First-principles data

DFT-HSE06 predicts that Mg2ScAg3 in P4/mmm has an average DOS within approximately ±0.4 eV of the Fermi level of 0.377 states/eV per atom.
PBEsol+SOC predicts that Pt3Ni2Cd in P4/mmm has a net spin moment of 0.31 μB/atom.
r2SCAN+rVV10 gives AgCoP in P4/nmm a formation energy of -0.16 eV atom⁻¹.
DFT-HSE06 predicts that Sc2Ag3 in I4/mmm has a V/N of 19.4 Å3/atom.
DFT-HSE06 predicts that MgGa2Ge2 in I4/mmm has a calculated electronic band gap of 0.00 eV.
DFT-r2SCAN predicts that LaCoSn5 in P4/mmm (remark: without LO-TO splitting) has a highest Γ-point phonon frequency of 164 cm^-1.
PET-OMAD-S+D3(BJ) (machine-learned potential) gives ordered GaAs0.5Sb0.5 in P-4m2 (+0.75% isotropic strain within the (001) plane) a V/N of 24.8 Å3/atom.
DFT-HSE06 gives LiTlS in P3m1 a calculated smallest valence-to-conduction band gap at the same k-point of 2.580 eV and a mh* (harmonic average over directions) of 0.453 m0.
DFT-PBEsol gives SnBi3 in R-3m a V/N of 31.9 Å3/atom.
WC gives ordered W0.4Mo0.6 in R-3m an average DOS within approximately ±0.2 eV of the Fermi level of 0.537 states/eV per atom.
DFT-r2SCAN predicts that Hf3TaBi2P2 in P3m1 has a calculated electronic band gap of 0.00 eV.
WC predicts that TiAl2 in Cmmm has an average DOS within approximately ±0.2 eV of the Fermi level of 0.445 states/eV per atom.
DFT-HSE06 gives Zn2HfO4 in C2/m (-0.5% isotropic strain within the (010) plane) a V/N of 12.8 Å3/atom.
DFT-r2SCAN gives ordered Mg0.5Zn0.5O in P4/nmm (-3% isotropic strain within the (001) plane) a V/N of 9.2 Å3/atom.
PET-OMAD-S (machine-learned potential) gives GeSi7C8 in F-43m a formation energy of -0.19 eV atom⁻¹.
DFT-PBEsol gives AlGe2Sb in I-42d (+1.6% biaxial strain in the (001) plane) a softest optical mode frequency at q = 0 (negative if unstable) of 58.48 cm^-1.